Calculated properties

compound; case; functional; remark; result
Ru growth on Ru(0001) by thermal ALD, half-cycle A: Ru(tmm)(CO)₃, half-cycle B: H₂O; doses: 10 Pa for 2 s then 100 Pa for 10 s, with 5 s purges, tmm: trimethylenemethane; a mean-field microkinetic model on r2SCAN+rVV10//rev-vdW-DF2 (worse than guessing on published processes); "this model missed its lab check; the model has no sink for the precursor's carbon, so any that stays limits growth; self-limited growth, with solid C favoured"; net Ru deposition per ALD cycle at 300 °C 3.8 atoms/nm²
splitting of SiHOC(CH₃)(CHC(CH₃)(O))* on Ir(100) into co-product adsorbates acetylacetonate (acac*) and SiH*; acac: acetylacetonate; rev-vdW-DF2; this method missed its lab check; intrinsic activation energy of the surface step, from the adsorbed reactant 0.28 eV
diamond(100)-(2×1), with one H on each dimer atom; etch step (*C)2(*CH)CH + HCl(g) → (*C)2(*CH)CCl + H2(g) (HCl replacing H), simulation cell of 1.01 nm²; transition-state theory on HSE06-D3(BJ)//r2SCAN+rVV10 with a CCSD(T) cluster correction; r2SCAN+rVV10 missed its lab check on barriers; "log10 of the reaction rate per free site in s⁻¹ from the gas phase at 1 Torr and 25 °C -56.6; log10 of the reaction rate per free site in s⁻¹ from the gas phase at 1 Torr and 250 °C -30.4; log10 of the reaction rate per free site in s⁻¹ from the gas phase at 1 Torr and 600 °C -16.2; log10 k (k in s⁻¹, reaction from the adsorbed state, 25 °C) -50.5"
rutile GeO₂ (P42/mnm) with Nb/(Nb+Ge) = 4.17% (1.5×10²¹ cm⁻³); periodic array of neutral dopants, at the undoped r2SCAN lattice, site symmetry mmm; DFT-r2SCAN; not checked against measurements; "mean nearest-neighbour distance of niobium 1.998 angstrom; shortest distance from Nb to an atom in its first coordination shell 1.989 angstrom; longest first-neighbour distance around the niobium atom 2.002 angstrom; displacement of the Nb atom from its ideal lattice site 0.00 angstrom; spin magnetic moment per dopant atom 1 μB; average distance from the original host atom to its nearest neighbors before substitution 1.888 angstrom"